[a learned potential, which relaxed it where DFT didn't] Ni2PO4F (I4_1/amd): MLIP-optimized volume = 10.81 Å3/atom, formation energy from geometry optimization with a machine learning interatomic potential alone = -2.098 eV atom⁻¹, ΔE_hull from MLFF-only structural relaxation = -9 meV/atom
[DFT-r2SCAN] La4ReI5 (C2/m): volume per atom = 41 Å3/atom
[DFT-r2SCAN] (AsH2Cl)(PH2Cl) (P1): calculated energy band gap = 3.8 eV
[r2SCAN+U] Co2MnF6 (Cm): maximum local moment m_max = 4.25 μ_B, saturation magnetization = 0.52 T, energy by which FM order is favored over the best competing order = -11.9 meV per magnetic atom
[the free ion's multiplets] EuYTiO5 (P21/m): theoretical free-ion effective moment per f ion at room temperature = 3.1 μ_B
[DFT-PBEsol] GaMo4S8 (F-43m): total magnetic moment per atom = 0.1 μB per atom
[DFT-HSE06] MnHfO3 (R3c): calculated smallest direct gap = 4.63 eV
[DFT-r2SCAN] KMoF4 (C2/c): volume per atom = 16 Å3/atom
[DFT-r2SCAN] ZnBe3Se4 (P-43m): calculated density = 4.57 g/cm^3, decomposition energy ΔE_d (compound minus competing phases) = 25 meV/atom, cohesive energy = 3.76 eV atom⁻¹
[DFT-r2SCAN] Pd3Pt3In2Ge (P-62m): calculated density = 13.42 g/cm^3, decomposition energy ΔE_d (compound minus competing phases) = 66 meV/atom, cohesive energy = 4.69 eV atom⁻¹, Fermi-level density of states = 0.36 per eV per atom
[r2SCAN+rVV10] Cs2LiRhCl6 (Fm-3m): formation energy = -1.8 eV atom⁻¹
[DFT-PBE] HfIr (F-43m): total magnetic moment per atom = 0.0 μB per atom